* Zn(NH$_{3}$)CO$_{3}$ (Pna2$_{1}$, no. 33), N antisite on the O site, site at 0.01 0.11 0.72, multiplicity 4, Wyckoff letter a: DD-RSH-CAM charge-state transition level (+/0) referenced to the VBM 0.84 eV, charge-state transition level (+/0) under the CBM 8.08 eV, charge-state transition level (0/-) referenced to the VBM 5.30 eV, charge-state transition level (0/-) under the CBM 3.61 eV
* Er$_{2}$Te$_{5}$O$_{13}$ (P$\bar{1}$, no. 2): r²SCAN+rVV10 (remark: 4f levels left out) exfoliation energy per unit area 48.7 meV/Å², energy cost per atom of exfoliating a layer 69 meV/atom, single-layer ionisation potential 5.82 eV, electron affinity of an isolated layer 2.26 eV